DFT results

PBEsol on HSE06 geometries gives Al on Ga's site next to Zn on Ga's site in wurtzite GaN (P63mc) (charge 0, spin 1/2, about C1 symmetry, nucleus: Ga with 4 N at 1.93 to 1.96 Å, 1.95 Å from the atom with the most spin, the 2nd highest in isotropic coupling's size of 3 such) (remark: the isotropic part lacks core polarization) an isotropic hf interaction constant a of ⁶⁹Ga of -45.8 MHz and an axial hyperfine coupling constant b of ⁶⁹Ga (with A∥ = a + 2b) of 1.85 MHz.

hybrid DFT (HSE06) gives Ta at the Ga position in GaAs (gallium monoarsenide) (charge +1, spin 1/2, about D2d symmetry, nucleus: Ga with 4 As at 2.44 to 2.48 Å, 4.05 Å from the atom with the most spin, mean of 8 alike) (remark: the isotropic part lacks core polarization) an isotropic hf interaction constant a of ⁶⁹Ga of 100 MHz and an axial hyperfine coupling constant b of ⁶⁹Ga (with A∥ = a + 2b) of 4.09 MHz.

DD-PBE0 on HSE06 geometries predicts that Ge at the Ga position neighboring Ca at the Ga position in monoclinic gallium sesquioxide (charge +1, spin 1/2, on the Ga site with 4 O at a mean 1.84 Å and the Ga site with 6 O at a mean 2.00 Å, about C1 symmetry, nucleus: Ga with 6 O at 1.94 to 2.09 Å, 4.4 Å from the atom with the most spin) (remark: the isotropic part lacks core polarization) has an isotropic hf interaction constant a of ⁶⁹Ga of -7.34 MHz and an axial hyperfine coupling constant b of ⁶⁹Ga (with A∥ = a + 2b) of 0.67 MHz.